{"compound": "Bi2Sb2Te3", "space_group": "R-3m", "method": "HSE06 with spin-orbit coupling", "signed inversion gap at the HSE06 level (positive if normal, negative if inverted) [eV]": -1.18}
{"compound": "AcLaMnNdO3PTe", "space_group": "P4/nmm", "method": "HSE06", "E_f [eV/atom]": -2.67}
{"compound": "Be2AlO2N", "space_group": "R3m", "method": "HSE06", "computed lowest direct bandgap [eV]": 6.84}
{"compound": "Co2Rh", "space_group": "Pnma", "method": "r2SCAN", "magnetic moment per atom [Bohr magnetons per atom]": 1.57}
{"compound": "Au2FeZr5", "space_group": "P4mm", "method": "r2SCAN", "E_f [eV/atom]": -0.33}
{"compound": "Al2S3", "space_group": "Pnma", "method": "r2SCAN", "magnetic moment per atom [Bohr magnetons per atom]": 0.00}
{"compound": "RbKAgO(NO3)", "space_group": "P4", "method": "derived from DFT (r2SCAN)", "band gap of the r2SCAN starting point for G0W0 [eV]": 1.04}
{"compound": "CrGa3N2Nb6", "space_group": "R32", "method": "r2SCAN", "energy relative to competing phases [meV atom⁻¹]": 8, "density of states at the Fermi level [per eV per atom]": 0.42}
{"compound": "MnReV2", "space_group": "Fm-3m", "system": "double counting: fixed, bands: r2scan, kelvin: 600", "method": "r2SCAN+DMFT at 600 K with a fixed double counting, paramagnetic", "charge gap of the paramagnetic DMFT solution [eV]": 0.0, "mass enhancement m*/m from DFT+DMFT": 1.16, "DMFT electronic specific heat coefficient per formula unit [mJ/(mol K²)]": 3.6, "long-time local moment from DMFT [μB]": 0.07, "max. local √⟨m_z²⟩ (DMFT) [μB]": 1.90}
{"compound": "corundum-type Ga2O3", "method": "HSE06", "computed lowest direct bandgap [eV]": 4.87, "computed band gap including spin-orbit coupling [eV]": 4.62, "expt.": "smallest direct gap 5.3 eV (α (corundum)), band gap 5.1 eV (α, corundum)"}
{"compound": "KBi2ScHfOs2O12", "space_group": "R3", "method": "HSE06", "computed VBM–CBM gap [eV]": 1.75}
{"compound": "cubic perovskite CsF3Mg", "method": "r2SCAN", "shear modulus of elasticity [GPa]": 43, "modulus of elasticity in tension [GPa]": 107}
{"compound": "Cs2PbSn", "space_group": "C2/c", "system": "start: r²SCAN", "method": "derived from DFT (r2SCAN)", "band gap of the r2SCAN starting point for G0W0 [eV]": 1.20}
{"compound": "Mg5N12Ti4V2Zn", "space_group": "C2/m", "method": "r2SCAN", "crystal density [g/cm^3]": 4.61, "energy relative to competing phases [meV atom⁻¹]": 51, "cohesion energy [eV/atom]": 5.31}
{"compound": "CsN3O6", "space_group": "P1", "method": "r2SCAN", "crystal density [g/cm^3]": 2.58, "energy relative to competing phases [meV atom⁻¹]": 90, "cohesion energy [eV/atom]": 3.74}
{"compound": "Ti3B2", "space_group": "Cmmm", "method": "r2SCAN", "atomic volume [A^3/atom]": 12.0}
{"compound": "FTa", "space_group": "P-1", "method": "r2SCAN", "E_f [eV/atom]": -2.04}
{"compound": "AgCuO4Y2", "space_group": "Pmm2", "method": "r2SCAN", "crystal density [g/cm^3]": 6.51, "energy relative to competing phases [meV atom⁻¹]": 67, "cohesion energy [eV/atom]": 5.84, "density of states at the Fermi level [per eV per atom]": 0.06}
{"compound": "Al2CuN4P", "space_group": "Pmn2_1", "method": "AFQMC on cohesion (with the RPA's size correction)", "AFQMC atomization energy per atom [eV/atom]": 5.23, "correlation share of E_coh [%]": 42}
{"compound": "KNa2Sb (111) surface", "space_group": "Fm-3m", "method": "r2SCAN", "E_surf [J/m2]": 0.33}
{"compound": "PbMgO3", "space_group": "R3c", "method": "HSE06", "computed lowest direct bandgap [eV]": 2.10}
{"compound": "LuScAl2O6", "space_group": "Pmc21", "system": "(001) surface", "method": "r2SCAN", "E_surf [J/m2]": 1.78}
{"compound": "Cr9Ga2Si", "space_group": "P42/mmc", "method": "r2SCAN", "computed VBM–CBM gap [eV]": 0.00}
{"compound": "CN4Zr2 (10-10) surface", "space_group": "P6_3/mmc", "method": "r2SCAN", "E_surf [J/m2]": 1.06}